Q: What does r2SCAN give for AgNi2S3 (space group P-3m1)?
A: The K0 is 73 GPa.